First-principles data

ωB97M-V/SMD//B3LYP-D4 with 12 explicit outer waters gives the aqueous [RuF(OH)(H2O)4]²⁺ ion (triplet state, octahedral geometry) a total IAO charge of the explicit outer hydration shell of 0.75 e.

HISS predicts that B incorporated on the Ga sublattice paired with a Ga vacancy defect in GaN (net spin moment: 2 μB for charge -1, 1 μB for charge -2) has a configuration coordinate displacement ΔQ for the -1/-2 transition of 1.73 amu^½ Å and a largest atom displacement on changing charge state, -1/-2 of 0.11 Å.

PBEsol ΔSCF on r2SCAN+rVV10 geometries predicts that an O atom (bonded to H and O, and to Si of the surface) of intact adsorbed H2O2 on adsorbate-free Si(100) with buckled Si-Si dimers in a p(2×2) arrangement (0.85 nm⁻² coverage) (remark: not checked against measurements; at best metastable, as a reacted form is lower; less sure, as electrons probably drifted into a level that the hole pulls down) has an O 1s XPS chemical shift vs. O bonded to both H and O in the free H2O2 molecule of -1.60 eV.

transition-state theory on HSE06-D3(BJ)//r2SCAN+rVV10 predicts that the reaction O-H* + WF6 → O-WF5* + HF (first ligand exchange) on a-SiO2 (4.1 OH/nm²) (cell area 1.45 nm²) (remark: r2SCAN+rVV10 missed its lab check on barriers; one patch of a glass that a learned potential made; the products lie above the transition state) has a log10 of the gas-surface reaction rate per available site (s⁻¹) at a reactant partial pressure of 1 Torr and 100 °C of -0.4, a log10 of the gas-surface reaction rate per available site (s⁻¹) at a reactant partial pressure of 1 Torr and 200 °C of -0.1, a log10 of the gas-surface reaction rate per available site (s⁻¹) at a reactant partial pressure of 1 Torr and 300 °C of 0.1, a log10 of the gas-surface reaction rate per available site (s⁻¹) at a reactant partial pressure of 1 Torr and 400 °C of 0.3, a base-10 logarithm of the forward reaction rate constant (s⁻¹) from the adsorbed complex at 100 °C of 2.2 and a base-10 logarithm of the forward reaction rate constant (s⁻¹) from the adsorbed complex at 200 °C of 4.2.